zinc-blende InP (space group F-43m), +1.2% uniaxial deformation along [111] by SevenNet-l3i5+D3(BJ) (machine-learned potential) → strain energy 1.209 meV atom⁻¹, uniaxial tensile stress (negative in compression) 1.261 GPa
Rb (space group Im-3m), (001)-plane biaxial strain: +0.8% by DFT (PBEsol) (remark: doubtful: the k-mesh, or the interpolation on it, may be too coarse) → strain energy -0.199 meV atom⁻¹, average of the two in-plane principal stresses (tension taken as positive) -0.013 GPa
2H-MoSSe, +2% equibiaxial strain in (0001), other strain components zero by GFN1-xTB (tight binding) (remark: doubtful: it relaxed to a cell whose proportions differ from the given one's by over 8%) → strain energy 7.871 meV atom⁻¹, average of the two in-plane principal stresses (tension taken as positive) 3.216 GPa
half-Heusler NiSbY, (001)-plane biaxial strain: +2.4% by DFT (PBE) → strain energy 14.99 meV atom⁻¹, average of the two in-plane principal stresses (tension taken as positive) 4.403 GPa
O3-CoLiO2, +1.5% equibiaxial strain in (0001), other strain components zero by DFT (PBEsol) → strain energy 4.716 meV atom⁻¹, average of the two in-plane principal stresses (tension taken as positive) 6.816 GPa
rock-salt SSr, (111)-plane biaxial strain: +3% by DFT (r2SCAN) → strain energy 14.07 meV atom⁻¹, average of the two in-plane principal stresses (tension taken as positive) 2.736 GPa
L12 Pt3Y (space group Pm-3m), (001)-plane biaxial strain: +1% by PET-OMAD-S (machine-learned potential) → strain energy 2.367 meV atom⁻¹, average of the two in-plane principal stresses (tension taken as positive) 2.214 GPa
HgO2Sr (space group R-3m), (0001)-plane biaxial strain: +1.5% by MACE-MPA-0 (machine-learned potential) → strain energy 2.545 meV atom⁻¹, average of the two in-plane principal stresses (tension taken as positive) 1.255 GPa
B1 CdO, (111)-plane biaxial strain: -1.5% by DFT (PBEsol) → strain energy 3.659 meV atom⁻¹, average of the two in-plane principal stresses (tension taken as positive) -3.069 GPa
AlGeHSr (space group P3m1), (0001)-plane biaxial strain: +2% by DFT (PBE) → strain energy 6.849 meV atom⁻¹, average of the two in-plane principal stresses (tension taken as positive) 2.789 GPa, orientationally averaged effective hole mass (harmonic average) 0.750 mₑ
ordered Sn0.5Ge0.5O2 (space group I-4m2), -4.5% equibiaxial strain in (100), other strain components zero by PET-OMAD-S+D3(BJ) (machine-learned potential) → strain energy 66.92 meV atom⁻¹, average of the two in-plane principal stresses (tension taken as positive) -22.09 GPa
rock-salt PbSe (space group Fm-3m), -2% uniaxial strain along [001] by DFT-LDA → strain energy 5.328 meV atom⁻¹, uniaxial tensile stress (negative in compression) -3.311 GPa